Computed values

| Crystal | Space group | Case | Method | Remark | net unpaired spin inside the atomic Voronoi polyhedron [electrons] |
|---|---|---|---|---|---|
| 4H-SiC | P63mc | S on C's site next to vanadium (V, which isn't a vacancy) on Si's site, 4H polytype, charge +2, spin 1/2, on the quasi-cubic site of C and the quasi-cubic site of Si, about Cs symmetry, nucleus: C with 3 Si at 1.86 to 1.87 Å and 1 V at 1.95 Å, 1.95 Å from the atom with the most spin, mean of 2 alike | r2SCAN on HSE06 geometries | - | 0.014 |
| monoclinic HfO2 | P21/c | F on O's site next to Lu on Hf's site, charge -1, spin 1/2, on the O site with 3 Hf at a mean 2.08 Å, about C1 symmetry, nucleus: Hf with 7 O at 2.05 to 2.24 Å, 3.38 Å from the atom with the most spin | r2SCAN on HSE06 geometries | - | 0.033 |
| ordered Hf0.5Zr0.5O2 | Pc, No. 7 | tantalum dopant on a hafnium site, polar orthorhombic phase, Hf and Zr in alternate (001) planes, charge -2, spin 1/2, about C1 symmetry, nucleus: Zr with 7 O at 2.04 to 2.25 Å, 3.4 Å from the atom with the most spin | PBEsol on HSE06 geometries | this charge is never the stable one | 0.022 |